Computed values

Mg2Rh3In (P4/mmm) by LDA+SOC -> density of states within about 0.4 eV of the Fermi level 0.544 states/eV per atom
ordered Sr0.5Ca0.5BiO3 (R3) by PBEsol -> density 6.960 g/cm³, mean distance to the nearest neighbour 2.199 Å, lattice constant a 6.015 Å, lattice constant c 14.65 Å, mean distance from Sr to its 6 nearest neighbours 2.644 Å, mean distance from Ca to its 6 nearest neighbours 2.420 Å
GaAl2AsSb2 (I-4m2), (1 0 0) facet, 8.5 Å thick layer by HSE06 -> calculated smallest direct gap 1.468 eV
Sc2S3 (Fddd), La_{Sc} center (site 2 of 2), x_La = 12.5% by r²SCAN -> calculated widest gap near the Fermi level 1.526 eV, calculated gap between filled and empty levels 1.526 eV [experiment: undoped Sc2S3 (Fddd): band gap 2.8 eV]